According to HSE06, monoclinic Ag5Mg3 (space group C2/m) (constrained to the Ag5Ga3 lattice) has a calculated band gap Eg of 0.00 eV.

According to LDA, tetragonal ordered Hf0.8Zr0.2Fe (space group P4/mmm) has a minimum optical phonon frequency ω_min at the Γ point (imaginary modes negative) of 43.73 cm^-1.